A Hf_In center in InRu in #221 (1 out of 16) was studied in PBEsol, where its substitution energy equals -2.3 eV.
An Ag_Si center in HfSiO4 in #216 (1 out of 4) was studied in r2SCAN (remark: doubtful: it includes the strain energy of another functional's geometry), where its substitution energy equals 12.8 eV.
Within PBEsol, the (101) surface of ThCr2Si2-type BaRu2As2 in I4/mmm (3.9 Å film) is found to have a mean distance to the nearest neighbour of 2.592 Å, a distance between the film's outermost nuclei of 2.929 Å and a shortest distance between two atoms of 2.348 Å.
An O_C center in Nb2CSn MAX phase (1 out of 8) was studied in MACE-MPA-0 (machine-learned potential), where its substitution energy equals -0.8 eV.
Within r2SCAN, a Hf_Ta center in ordered Ta0.4Nb0.6N in #187 (1 out of 8) (remark: doubtful) is found to have a density of states within about 0.4 eV of the Fermi level of 0.138 states/eV per atom.
Mg3ZnGe2O8 in P-3m1 was studied in HSE06@PBE, where its calculated band gap equals 4.8 eV.
A 2D sheet of Mo2S2SeTe in #6 (1-layer) was studied in HSE06@PBE, where its calculated band gap equals 2.0 eV.
Within LDA, substitutional vanadium on the Ta site (site 1 of 5) in Ta5NbC3 in #8 (20% V-doped) is found to have a density of states within about 0.4 eV of the Fermi level of 0.410 states/eV per atom.
Within vdW-DF-C09, a 2D sheet of YCl in #166 (1-layer) is found to have a formation energy of -1.7 eV/atom.
Within PBE, a neutral Vac_Mo center (next to 6 Se) in ordered MoSe1.5Te0.5 in #164 (calculated in a cell of 36 atoms) (remark: doubtful: the moment doesn't fit the electron count, so bands are partly filled on this k-mesh) is found to have a net spin moment of the cell of 0.655 μB and a largest spin moment on one atom of 0.085 μB.
A neutral Vac_Mg center in Mg2GeO4 in #227 (28-atom supercell, referenced to the pure elements) was studied in MACE-MPA-0 (machine-learned potential), where its formation energy equals 7.9 eV.
Within PBE, the (10-10) surface of NbCu in #194 (slab thickness = 13.8 Å) is found to have a work function of 4.6 eV.
Within PBE, a W_Ti center in TiN (1 out of 16) is found to have a density of states within about 0.4 eV of the Fermi level of 0.389 states/eV per atom.
The (100) surface of PtPdSi in #119 (slab thickness = 8.1 Å) was studied in r2SCAN, where its surface energy equals 1.4 J/m2.
A neutral Mo_Sc center in ScTaMo4 in #216 (calculated in a cell of 24 atoms) was studied in PBE, where its density of states within about 0.4 eV of the Fermi level equals 0.713 states/eV per atom.
Within r2SCAN, the (010) surface of Hf2NbTi2C5 in #44 (slab thickness = 4.5 Å) (remark: doubtful) is found to have a density of states within about 0.2 eV of the Fermi level of 0.300 states/eV per atom.
Within PET-OMat-S (machine-learned potential), a 2D sheet of W3TeS5 (remark: doubtful: the cell and its end members may not have kept one structure) is found to have an energy of mixing from WTe2 and WS2 as such sheets of 5.69 meV/atom.
Within r2SCAN, rock-salt SnSe in #225 is found to have a formation energy of -0.4 eV/atom. As measured, SnSe (Pnma) has a formation enthalpy of -88.7 kJ/mol (298.15 K).
Within PBEsol, a Ba_Na center (11-fold site) in Na5Cd2As3 in #139 (20% Ba-doped) is found to have a density of states within about 0.4 eV of the Fermi level of 0.267 states/eV per atom.
The (101) surface of RbInTe2 in #140 (slab thickness = 11.3 Å) was studied in HSE06@PBE, where its ionization potential equals 5.2 eV.
Fe7NiB4 in #38 was studied in SevenNet-l3i5 (machine-learned potential), where its formation energy equals -0.3 eV/atom.
A (11-20) slab of MgSnCTe (slab thickness of about 8 Å, surface indexed in the ordered cell) was studied in PBE, where its lattice constant a equals 6.725 Å, its lattice constant b equals 7.514 Å, its mean distance to the nearest neighbour equals 2.294 Å and its height between the outermost atoms equals 7.278 Å.
The (110) surface of rock-salt ScN (slab thickness = 12.8 Å) was studied in CHGNet 0.3.0 (machine-learned potential), where its surface energy equals 1.5 J/m2.
Within PBEsol, a neutral Cr_W center (next to 4 C and 2 N) in CrW3C2N2 in #42 (biaxial ε∥ = -2.4%, (001) plane in the ordered lattice's basis, cell size 24 atoms, μi at pure-element values) is found to have a formation energy of -0.2 eV.
The (100) surface of RbAuO2 in Cmcm (7.1 Å film) was studied in HSE06@PBE, where its ionization potential equals 4.9 eV.
Sc2TaNbN4O2 in #38 was studied in r2SCAN (remark: doubtful), where its electron effective mass equals 0.47 m_e.
Within r2SCAN, Y2AlInN4 in Pmm2 is found to have a volume of 13 Å³/atom.
The (101) surface of VSb2 in I4/mcm (8.4 Å film) was studied in PBEsol, where its work function equals 4.2 eV.
HfZrO4 in Pmmn was studied in PBEsol (remark: doubtful: it includes the strain energy of another functional's geometry), where its formation energy equals -3.6 eV/atom.
An Al_Ti center in TiMoS4 in #187 (1 out of 4) was studied in PBE+D3(BJ), where its lattice constant a equals 3.217 Å, its lattice constant c equals 11.85 Å, its mean distance from the doped site to its 6 nearest neighbours equals 2.422 Å and its change in volume per atom equals -0.187 %.
Within PBE, WO2 in #14 is found to have a formation energy of -1.6 eV/atom. Measurements on it find a formation enthalpy of -590 kJ/mol (298 K).
A 2D sheet of Y2Bi2Se3Te3 in #8 (1-layer) was studied in PBE+D3(BJ), where its mean distance to the nearest neighbour equals 2.929 Å, its height between the outermost atoms equals 7.170 Å, its lattice constant a equals 4.234 Å and its lattice constant b equals 7.324 Å.